| Crystal | Space group | Case | Method | Remark | Result |
|---|---|---|---|---|---|
| zinc-blende ZnSe | F-43m | P on Se's site, in the growth that favours it most, with chemical potentials relative to the elements of -0.4 eV for P and -1.5 eV for Se | r2SCAN with HSE06 band edges | not checked against measurements | formation energy with Fermi level at valence band top (charge 0) 1.10 eV; formation energy with Fermi level at valence band top (charge -1) 1.64 eV; formation energy with Fermi level in mid gap 0.43 eV |
| V_O near the interface of SiO2 on Si0.5Ge0.5(001), Si0.5Ge0.5 lattice-matched in plane to Si | - | 0.7 Å into the amorphous SiO2 from interface 2, at a site bonded to 2 Si | r2SCAN meta-GGA | one site in one model; one charge is only metastable; includes a wider rearrangement of the stack; the carrier is trapped on other atoms nearby; not converged with the cell's size; the same calculation in HSE06 missed its lab check | transition level above valence band of Si0.5Ge0.5 (0/-2) 1.24 eV; transition level above valence band of Si0.5Ge0.5 (-1/-2) 0.64 eV |
| elementary step *COH → *CO + *H over Sc/Si-terminated ScSi(010) (lattice parameters ordered c < a < b) | - | - | RPBE//rev-vdW-DF2 | the program warned about an electronic state | activation barrier from the adsorbed reactant 0.48 eV |
| T-phase (P42/nmc) HfO2 (101) film with 6 layers of metal ions and vacuum on both sides | - | indexed on a 3.6 × 3.6 × 5.2 Å cell, bare, doped with 1 Ta for Hf and 1 N for O per 45 Å² cell, dopants in the second cation layer | PBEsol on r2SCAN+rVV10 geometries | not checked against measurements; includes the doped film's leaving its phase | solution energy (taking up monoclinic TaON and giving off monoclinic HfO2) -0.294 eV per Ta; change on doping in the vacuum-level step (face near the dopants minus far face) -2.35 eV |
| β-phase Si3N4 (0001) surface with areal densities of 6.0 NH2/nm² and 6.0 NH/nm² | - | band of the N-H stretch of hydrogen-bonded NH bonded to two Si (mixed with the N-H stretch of weakly hydrogen-bonded NH bonded to two Si; one mode per cell) at the reacting site after the step Mo(CO)6 → Mo(CO)5* + CO, 1.5 nm² cell | rev-vdW-DF2 | such values missed their lab check in r2SCAN+rVV10; the product may have lower forms | harmonic wavenumber 3326 cm-1 |
| H interstitial in amorphous In-Zn-O (In:Zn = 1:2) | - | mean over samples | HSE06 (relaxed in HSE06) | a learned potential made the glass; the activation energy is too high, to judge by measurements | long-range migration barrier from the deepest site (charge +1) 1.34 eV |
| H2O adsorbed on δ-Ni2Si(100) (b < a < c setting) with Ni termination | - | - | RPBE//rev-vdW-DF2 | the same calculation in rev-vdW-DF2 missed its lab check | adsorption energy (negative if bound) -0.33 eV |
| LiIrAl2 | Fm-3m | - | TASK | not checked against measurements | Fermi surface area summed over both spins 36.1 Å⁻²; mean Fermi velocity 9.63 ×10⁵ m/s; density of states at the Fermi level 0.348 states/(eV atom) |
| gaseous HfCpCl3 | - | name: trichloro(cyclopentadienyl)hafnium | binary-encounter-Bethe (BEB) theory on Hartree-Fock orbitals with an ωB97M-V threshold | not checked against measurements; Hartree-Fock's electronic state may differ from DFT's | total electron-impact ionization cross section at 10 eV 0.0511 Å²; total electron-impact ionization cross section at 12 eV 0.644 Å²; total electron-impact ionization cross section at 15 eV 2.94 Å²; total electron-impact ionization cross section at 20 eV 8.12 Å²; total electron-impact ionization cross section at 30 eV 15.3 Å²; total electron-impact ionization cross section at 50 eV 21.3 Å² |
| amorphous InGaZnO_x (In/Ga/Zn molar ratio 1/1/4) | - | O atom (bonded to 1 In, 1 Ga and 1 Zn; 2.79 Å from the defect) at an O vacancy holding one H (charge +1; as H on metal; the missing O was bonded to 1 Ga and 2 Zn; nearest metals Zn at 1.9 Å, Ga at 1.9 Å, Zn at 2.3 Å, Zn at 3.5 Å and In at 3.6 Å) | HSE06 on r2SCAN geometries | such values missed their lab check; a learned potential made the glass | quadrupole coupling C_Q of ¹⁷O 5.38 MHz |
| reaction HfN* → Hf* + N* on Hf/N-terminated HfN(100) | - | - | rev-vdW-DF2 | this method puts whole depositions too far uphill; the program warned about an electronic state | reaction energy (each species adsorbed separately) 3.09 eV |
| amorphous InGaZnO_x (In/Ga/Zn molar ratio 1/3/2) | - | O atom (bonded to 1 Ga and 3 Zn; 2.98 Å from the defect) at an O vacancy holding two H (charge +2; as one H on metal and a hydroxyl; the missing O was bonded to 1 In, 1 Ga and 2 Zn; nearest metals Ga at 1.7 Å, Zn at 2.1 Å, Zn at 2.3 Å, In at 2.8 Å and Ga at 3.5 Å) | HSE06 on r2SCAN geometries | such values missed their lab check; a learned potential made the glass | quadrupole coupling C_Q of ¹⁷O 2.93 MHz |
| Mo(110) (clean surface) | - | reaction MoCl5 → MoCl5* (between the inhibitors) at a full inhibitor layer of butanal (bound by butanal → C4H7O* + ½ H2; 5.9 per nm²), 1.54 nm² cell, gas at 10 Pa | transition-state theory on rev-vdW-DF2//r2SCAN+rVV10 | not checked against measurements; each molecule is taken to wait as the bound ion; from a constrained structure, not a true saddle; the inhibitors move aside, over an unknown barrier; the top may be a constrained point on the way into the layer; with estimated vibrations | log10 of the reverse rate constant in s⁻¹ (400 °C) 3.7 |
| NiCl2(10-14) | - | ligand transfer Cl* + Si(CH3)3(NMe2) → NMe2* + SiCl(CH3)3, which hands NMe2 to a top Ni atom (originally bonded to 5 Cl), 1.44 nm² cell | r2SCAN+rVV10 | - | zero-point correction to the adsorption energy before reaction 0 eV; zero-point correction to the reaction energy (from the separated reactants to the separated products) 0.00 eV |
| formation of Ta(HCl)(NH)Cl2* from Ta(NH2)Cl3* on the N-terminated (10-11) facet of ε-phase TaN | - | - | r2SCAN+rVV10//rev-vdW-DF2 | this method puts whole depositions too far uphill | reaction energy (each species adsorbed separately) 1.23 eV |
| amorphous SiO2 film surface with an areal OH density of 4.1/nm² | - | reaction O-[C2H6ClSi]* + HfCl4 → O-HfCl3* + [C2H6ClSi]Cl at a full inhibitor layer of dichlorodimethylsilane (bound by SiMe2Cl2 + H* → SiC2H6Cl* + HCl; 2.8 per nm²), 1.45 nm² cell | r2SCAN+rVV10 | one patch of a glass that a learned potential made; the slab has a lower form | reacting Si-Cl distance at the transition state 2.28 Å; reacting Hf-O distance at the transition state 2.11 Å; reacting Si-O distance at the transition state 2.29 Å; reacting Hf-Cl distance at the transition state 2.60 Å |